Computed values

formula, space group, case, theory, remark, result
Sn3Ge3N8, Pm, "neutral Ge vacancy (site 2 of 3), 28-atom cell", DFT (PBEsol), -, total spin moment m_s of the cell 4 μB; largest atomic spin magnetic moment 0.729 μB
H3MgTl, Pm-3m, "point defect Cd_Tl, 1 of 8 replaced", WC, doubtful, total spin moment m_s of the cell 0.378 μB; largest atomic spin magnetic moment 0.120 μB
GaAl2B3N6, P3m1, "Ge substituting for B (site 2 of 3), 1 in 12", DFT-LDA, doubtful, total spin moment m_s of the cell 0.440 μB; largest atomic spin magnetic moment 0.168 μB
Hf2O8TiZr, Pm, "neutral point defect Vac_Hf (site 1 of 2), 24 atoms/cell", PBEsol+U, "doubtful: the moment doesn't fit the electron count, so bands are partly filled on this k-mesh", total spin moment m_s of the cell 3.05 μB; largest atomic spin magnetic moment 0.633 μB
GaInSSe, P3m1, "point defect As_S (next to 3 In), 1 of 8 replaced", revPBE+D3(BJ), "doubtful: the moment doesn't fit the electron count, so bands are partly filled on this k-mesh", total spin moment m_s of the cell 0.556 μB; largest atomic spin magnetic moment 0.138 μB
MgO2Zn, P3m1, "neutral point defect Vac_Zn (site 1 of 3), 48 atoms/cell", DFT (PBEsol), "doubtful: the moment doesn't fit the electron count, so bands are partly filled on this k-mesh", total spin moment m_s of the cell 1.773 μB; largest atomic spin magnetic moment 0.174 μB
Br3CsV, P6_3/mmc, "neutral point defect Va_Cs, 30 atoms/cell", r2SCAN meta-GGA, not the ground state, total spin moment m_s of the cell 17 μB; largest atomic spin magnetic moment 2.442 μB
rock-salt lithium fluoride, -, "neutral point defect Vac_Li, 54 atoms/cell", r2SCAN meta-GGA, -, total spin moment m_s of the cell 1 μB; largest atomic spin magnetic moment 0.090 μB
AlN2Sc, P4/mmm, "neutral point defect Vac_Sc, 32 atoms/cell", DFT (PBEsol), doubtful, total spin moment m_s of the cell 0.455 μB; largest atomic spin magnetic moment 0.090 μB
In4Ga3AlN8, P3m1, "Zn substituting for In (site 2 of 4), 1 in 12", r2SCAN meta-GGA, doubtful, total spin moment m_s of the cell 0.093 μB; largest atomic spin magnetic moment 0.013 μB
InGa3P4, R3m, "neutral Ga-on-P antisite (site 3 of 4), 32-atom cell", revPBE+D3(BJ), doubtful, total spin moment m_s of the cell 0.134 μB; largest atomic spin magnetic moment 0.030 μB
Bi2O6PbTi, R3, "neutral point defect Vac_Bi (site 1 of 2), 30 atoms/cell", DFT (PBEsol), "doubtful: the moment doesn't fit the electron count, so bands are partly filled on this k-mesh", total spin moment m_s of the cell 0.876 μB; largest atomic spin magnetic moment 0.155 μB
Co3F8Li4O, Cm, "point defect Mn_Co (site 2 of 3), 1 of 9 replaced", r2SCAN meta-GGA, -, total spin moment m_s of the cell 27 μB
AlCu2O4Sc, P2/m, "neutral point defect Vac_Al, 32 atoms/cell", DFT (PBEsol), doubtful, total spin moment m_s of the cell 0.406 μB; largest atomic spin magnetic moment 0.076 μB
Bi2MnS2Te2, R3m, "point defect Sn_Bi (next to 6 S), dopant: Sn, 25%", DFT-LDA, -, total spin moment m_s of the cell 9.042 μB; largest atomic spin magnetic moment 4.542 μB
InGaAlP3, P3m1, "Si substituting for Ga, 1 in 4", DFT (PBE), doubtful, total spin moment m_s of the cell 0.332 μB; largest atomic spin magnetic moment 0.033 μB
SnC (tin carbide), P6_3mc, "neutral point defect Vac_C (site 4 of 4), 48 atoms/cell", PBE+D3, doubtful, total spin moment m_s of the cell 0.213 μB; largest atomic spin magnetic moment 0.019 μB
C2CaK2O6, R-3m, "point defect Al_C, dopant: Al, 25%", HSE06 hybrid DFT, -, total spin moment m_s of the cell 1 μB; largest atomic spin magnetic moment 0.302 μB
As5GaIn5Sb, P3m1, "neutral point defect Vac_In (site 1 of 5), 48 atoms/cell", PBE+D3(BJ), "doubtful: the moment doesn't fit the electron count, so bands are partly filled on this k-mesh", total spin moment m_s of the cell 0.739 μB; largest atomic spin magnetic moment 0.052 μB
Mo4S2AsTe5, P3m1, far pair, rVV10, doubtful: the cell isn't fully relaxed, total spin moment m_s of the cell 0.637 μB; largest atomic spin magnetic moment 0.088 μB; pair interaction energy E_int (negative values indicate attraction) 0.313 eV
CdGe2O6Zn, R3, "neutral point defect Vac_Ge (site 1 of 2), 40 atoms/cell", DFT-LDA, -, total spin moment m_s of the cell 3.999 μB; largest atomic spin magnetic moment 0.426 μB
ZrTiO4 (zirconium titanate), I-4m2, "point defect Sc_Ti, -1% biaxial strain in the (001) plane, 1/5 doping", DFT-LDA, -, total spin moment m_s of the cell 1 μB; largest atomic spin magnetic moment 0.176 μB
HfS4Sn, P3m1, "point defect Cl_S (site 1 of 4), 1 of 16 replaced", HSEsol, doubtful, total spin moment m_s of the cell 0.500 μB; largest atomic spin magnetic moment 0.068 μB
MoSe6Te2W3, Pmm2, "point defect Sb_Te, 1 of 4 replaced", HSE06 hybrid DFT, doubtful, total spin moment m_s of the cell 0.000 μB; largest atomic spin magnetic moment 0.000 μB